Simulation summary

Task: estimate the DD-PBE0 result for a peroxide center from intrinsic hole trapping in amorphous InGaZnO4 (q = +2) (on atoms within a few Å of an O site at the top of the valence band, originally bonded to Zn at 1.89 Å, Zn at 1.98 Å, Zn at 2.00 Å, Zn at 2.00 Å) (remark: a learned potential made the glass; not checked against measurements, and a related check on crystals missed; one site in one model).
Answer: (+2/0) thermodynamic transition level below the conduction band edge 1.99 eV and (+2/0) thermodynamic transition level above the valence band edge 1.36 eV